First-principles data

amorphous InGaZnO4 of low density (5.24 g/cm³), In atom (bonded to 6 O; 3.91 Å from the defect) at an O vacancy (charge 0; the missing O was bonded to 1 In, 1 Ga and 2 Zn; nearest metals Ga at 1.5 Å, In at 1.9 Å, Zn at 2.4 Å, Zn at 2.5 Å and Zn at 3.6 Å) by HSE06 on r2SCAN geometries (remark: such values missed their lab check, which had only other elements; a learned potential made the glass) → ¹¹⁵In NMR quadrupolar coupling parameter C_Q -272 MHz